First-principles data

compound & space group & case & functional & remark & result \\
\hline
GaAlSTeSe & P1 & - & PBEsol & - & hole effective mass (harmonic mean over directions) 0.491 m0; median of the energy distribution of optical transitions 4.769 eV \\
delta′-dititanium nitride & - & +2.4% uniaxial strain parallel to [001] & PBEsol+DMFT & - & calculated energy band gap 0.00 eV \\
CoPtNi$_2$Al$_4$ & P4mm & - & PBEsol+SOC & - & magnetization M 0.05 μB/atom \\
Ti$_2$V$_2$Cu$_3$ & P3m1 & - & r²SCAN+SOC & - & calculated energy band gap 0.00 eV \\
Cu$_2$PbSnSeTe$_3$ & Ama2 & - & r2SCAN & - & average volume per atom 30.9 A^3/atom \\
CaWO$_4$ (calcium tungsten oxide) & I4$_1$/a & ε$_{biax}$ = +3% in the (100) plane & PBEsol & - & E$_{strained}$ − E$_{unstrained}$ 7.350 meV atom⁻¹; mean biaxial stress (tension positive) 3.341 GPa \\
Rb$_2$K$_2$ZnBi$_2$ & R$\bar{3}$m & at the lattice parameters of Cs$_2$K$_2$ZnBi$_2$ & PET-OMat-S (machine-learned potential) & - & elastic stiffness constant C$_{44}$ 3.22 GPa; Voigt-Reuss-Hill Poisson ratio ν$_{VRH}$ 0.247; longitudinal sound velocity v$_l$ (polycrystalline) 2.079 km/s; transverse sound velocity v$_t$ of the polycrystalline aggregate 1.205 km/s; Debye temperature derived from elastic moduli 107.1 K \\
CoMo$_{11}$ & Immm & - & MACE-MPA-0 (machine-learned potential) & without LO-TO splitting & top zone-centre optical mode 233 cm-1 \\
FeMnNi3 & Cmcm & at 2.5 GPa & PBEsol & doubtful: it relaxed to a cell whose proportions differ from the given one's by over 8% & average volume per atom 10.5 A^3/atom \\
BaGe$_2$ (barium digermanide) & P6/mmm & at the lattice parameters of BaSi$_2$ & r2SCAN & - & D(E) averaged from about 0.2 eV below to about 0.2 eV above E$_F$ 0.577 states/eV per atom; average v$_F$ 6.073 10⁵ m/s \\
Au$_3$BiTe$_4$ & I4/mmm & - & PBEsol & - & average volume per atom 25.4 A^3/atom \\
Hf$_4$TiW & Amm2 & - & r2SCAN & - & calculated energy band gap 0.00 eV \\
Ca2Pd3AgIn4 & P-4m2 & - & PBEsol & - & average volume per atom 22.0 A^3/atom \\
Na2TaBr6 & Fm-3m & - & r2SCAN & - & calculated energy band gap 0.00 eV \\
Hf$_2$ZrSe$_4$Te$_2$ & P$\bar{3}$m1 & ε$_{biax}$ = +1.5% in the (0001) plane & LDA & - & D(E) averaged from about 0.2 eV below to about 0.2 eV above E$_F$ 0.175 states/eV per atom \\
Sr$_2$Ag$_4$Si$_3$ & I$\bar{4}$m2 & - & PET-OMat-S (machine-learned potential) & - & E$_{form}$ -0.24 eV per atom \\
Mo$_7$Ru & Im$\bar{3}$m & at the lattice parameters of V$_7$Ru & HSE06 & - & D(E) averaged from about 0.2 eV below to about 0.2 eV above E$_F$ 0.708 states/eV per atom; G$_{Hill}$ 202.2 GPa; Young's modulus E in the Hill approximation 538.7 GPa; elastic stiffness constant C$_{11}$ 797.8 GPa; elastic stiffness constant C$_{12}$ 404.4 GPa; elastic stiffness constant C$_{44}$ 205.9 GPa \\
VW$_4$Ge$_3$ & I4/mcm & ε$_{biax}$ = -0.75% in the (001) plane & r2SCAN & - & E$_{strained}$ − E$_{unstrained}$ 2.684 meV atom⁻¹; mean biaxial stress (tension positive) -3.804 GPa \\
SrY$_2$Te$_4$ & P2/m & - & TASK & - & hole effective mass (harmonic mean over directions) 0.428 m0 \\
C7H5BrTe2 & P21 & - & r²SCAN+D3(BJ) & - & average volume per atom 14.8 A^3/atom \\
cubic BaZrO3 & Pm-3m & -1% biaxial strain in the (110) plane & GLLB-SC & doubtful & hole effective mass (harmonic mean over directions) 1.540 m0 \\
Mg$_2$NbN$_3$ & C2/c & at the lattice parameters of Mg$_2$SbN$_3$ & PET-OMat-S (machine-learned potential) & - & bulk modulus K 120 GPa \\
LiBa$_2$O$_6$Br & Fm$\bar{3}$m & - & MACE-MPA-0 (machine-learned potential) & - & G$_{Hill}$ 43.30 GPa; Young's modulus E in the Hill approximation 110.8 GPa; elastic stiffness constant C$_{11}$ 118.7 GPa; elastic stiffness constant C$_{12}$ 66.12 GPa; elastic stiffness constant C$_{44}$ 60.52 GPa; Voigt-Reuss-Hill Poisson ratio ν$_{VRH}$ 0.279 \\
ordered Sr$_{0.25}$Ca$_{0.75}$Au & P3m1 & - & r2SCAN & - & bulk modulus K 32 GPa \\